First-principles data

- In2Te3, free-standing 2D crystal, -2% biaxial strain in its plane: SCAN work function φ 5.32 eV
- WHfS4, sheet: DFT-PBEsol work function φ 6.06 eV
- Ga2Se2Te, free-standing 2D crystal: DFT-HSE06 (remark: doubtful: this k-mesh is coarse for a metal) work function φ 4.90 eV
- PbGeCTe, free-standing 2D crystal, +2% biaxial strain in its plane: rSCAN (remark: doubtful) work function φ 3.48 eV
- MoReSe4, free-standing 2D crystal, +2% biaxial strain in its plane: DFT-PBE work function φ 4.29 eV
- WTaS3Te, sheet: WC (remark: doubtful) work function φ 5.76 eV
- LuLaTe6, free-standing 2D crystal, +1.2% biaxial strain in its plane: DFT-PBEsol (remark: doubtful) work function φ 4.99 eV
- LiSe4Br, free-standing 2D crystal: DFT-PBEsol work function φ 5.55 eV